DFT results

With DFT-r2SCAN, we obtain for PdCoSrO₆ (P-31m) (-2% [0001] uniaxial strain) a largest atomic spin magnetic moment of 1.155 μB and a longitudinal stress in uniaxial tension (+) or compression (−) of -1.639 GPa.
Calculations on Cu₂MoB₄ (Immm) (+1.5% [010] uniaxial strain) with PET-OMat-S (machine-learned potential) yield a mean atomic volume of 9.0 Å3/atom.
With MS0, we obtain for Al₇AsSb₆ (I-4m2) a mean atomic volume of 28.8 Å3/atom.
Calculations on Ni₃PtV₂ (P4/mmm) with DFT-HSE06 yield a bulk elastic modulus of 234 GPa.
Calculations on Al₂SeSCl₂ (Pm) with MN12-SX (remark: doubtful) yield an effective mass of electrons of 0.40 m_e.
With optB88-vdW, we obtain for Hf₂Mg₂SbAs (Cmcm) a density of states within about 0.4 eV of the Fermi energy of 0.427 states/eV per atom.
Calculations on NiFeAs (P-62m) (uud state) with DFT-PBEsol yield a density of states within about 0.2 eV of the Fermi energy of 0.785 states/eV per atom, a spin polarization ratio near the Fermi energy of -18.00 %, a largest atomic spin magnetic moment of 1.999 μB and an energy difference E − E(ferromagnetic start) of 23.17 meV per Fe atom.
With DFT-PBEsol, we obtain for HgZnMg₂Te₄ (Pmm2) a mean atomic volume of 32.2 Å3/atom.
With DFT-r2SCAN, we obtain for SnReTeS₂Se (Cm) (-1.5% equibiaxial strain in (010)) a longest S–X distance (X = first-shell neighbor) of 2.577 angstrom and an out-of-plane strain ε⊥ for the (010) orientation of 0.465 %.
With DFT-PBEsol, we obtain for GaAuGeSe₄ (I-4) an elastic stiffness constant C13 of 31.90 GPa, an elastic stiffness constant C33 of 61.01 GPa, an elastic stiffness constant C44 of 28.15 GPa, a νH of 0.271, a polycrystalline longitudinal sound velocity of 3.248 km/s and a vt (polycrystal) of 1.820 km/s.
With DFT-PBEsol, we obtain for AuAgLa₆O₁₂ (C2/m) (-4.5% equibiaxial strain in (001)) an elastic strain energy of 53.89 meV/atom and a mean in-plane stress (negative in compression) of -12.91 GPa.
Calculations on Y2Co4Si3P (P4mm) (spins alternating (101) planes) with DFT-PBEsol yield a mean atomic volume of 13.9 Å3/atom.
With DFT-r2SCAN, we obtain for Ni₃RuBaO₈ (R-3m) a net spin moment of 0.45 μ_B/atom.
Calculations on Cs2AgCoCl6 (P-3m1) with DFT-PBEsol (remark: doubtful) yield an effective mass of electrons of 2.08 m_e.
With DFT-r2SCAN, we obtain for Cu₃AlTi (R3m) (R3m-ordered, unlike-pair fraction 50%) a calculated density of 6.548 g/cm³, a mean NN distance of 2.460 angstrom, a unit-cell parameter a of 4.137 angstrom and a cell length c of 27.26 angstrom.
With DFT-PBEsol, we obtain for HgRb₂F₆ (Fm-3m) (+1.6% uniaxial deformation along [001], cell otherwise fixed) (remark: doubtful: the average over energy may be far from the value at the Fermi level itself, and can even change the other way) a density of states within about 0.2 eV of the Fermi energy of 0.994 states/eV per atom.